{"compound": "low-density non-crystalline InGaZnO4 (mass density 4.75 g/cm³)", "system": "In atom (neighbours O at 2.05, 2.12 and 2.15 Å; nearest metal Zn at 3.04 Å; 3.51 Å from the defect) with the most spin in its sphere at an O vacancy holding one H (charge 0; as H on metal; the missing O was bonded to 1 Ga and 2 Zn; nearest metals Ga at 1.7 Å, Zn at 2.8 Å, Zn at 2.8 Å, In at 3.0 Å and In at 3.6 Å)", "method": "r²SCAN", "remark": "not checked against measurements; a learned potential made the glass; this method's Ga and In couplings were 30 to 70% too small in two measured radicals; the isotropic part lacks core polarization; this form is never the stable one in HSE06", "A_iso(¹¹⁵In) [MHz]": 6874, "¹¹⁵In hyperfine interaction along the principal axis of weakest coupling [MHz]": 6763, "principal hyperfine parameter Aii of ¹¹⁵In (second largest in magnitude) [MHz]": 6766, "largest-magnitude principal value of the ¹¹⁵In hyperfine tensor [MHz]": 7092}
{"compound": "a-Ga-Zn-O (cation ratio Ga:Zn = 1:1)", "system": "O atom (neighbours Ga at 1.85 Å (which has 4 O), Ga at 1.89 Å (4 O), Ga at 1.98 Å (3 O); 3.07 Å from the defect) at an O vacancy (charge 0; the missing O was bonded to 1 Ga and 3 Zn; nearest metals Zn at 1.6 Å, Ga at 1.6 Å, Zn at 1.8 Å, Ga at 3.0 Å and Zn at 3.0 Å), 1 eV broadening, energy scale calibrated to ZnO's measured peak", "method": "r²SCAN with a full core hole", "remark": "such values missed their lab check; a learned potential made the glass", "leading-edge position of the O K-edge XAS at σ_abs = 0.25 Mb [eV]": 532.68, "center of mass of the O K-edge XAS spectrum between 528 and 548 eV [eV]": 538.68, "location of the 1st of 2 maxima in the O K-edge absorption cross-section [eV]": 535.5, "O K-edge NEXAFS peak energy (2nd peak out of 2) [eV]": 537.5}
{"compound": "clean monoclinic ZrO2(-111) slab", "system": "O atom (bonded to H and O, and to Zr of the surface; donating an H bond to O) of intact adsorbed H2O2, coverage 0.75 per nm²", "method": "r²SCAN ΔSCF on r²SCAN+rVV10 geometries", "remark": "its lab check passed, but had no case like this; at best metastable, as a reacted form is lower; less sure, as electrons probably drifted into a level that the hole pulls down", "O 1s binding energy (referenced to the vacuum level of the adsorbate-free surface, calibrated to one measured line) [eV]": 538.50, "binding energy offset of the oxygen 1s photoemission peak from the substrate's own peak [eV]": 3.35, "final-state (screening) contribution to the O 1s binding energy shift from the substrate line [eV]": 1.22}
{"compound": "non-crystalline In–Ga–Zn oxide with [In]:[Ga]:[Zn] = 5:1:6", "system": "Zn atom (with a share of the trapped electrons; neighbours O at 1.95, 1.97 and 2.12 Å; nearest metal Zn at 2.60 Å; 1.74 Å from the defect) at an O vacancy (charge 0; the missing O was bonded to 4 Zn; nearest metals Zn at 1.5 Å, Zn at 1.6 Å, Zn at 1.7 Å, Zn at 2.9 Å and Zn at 3.2 Å)", "method": "LAK ΔSCF on r²SCAN geometries", "remark": "not checked against measurements; a learned potential made the glass", "Zn 2p core-level binding energy shift relative to the Zn average in the defect-free film [eV]": -0.32}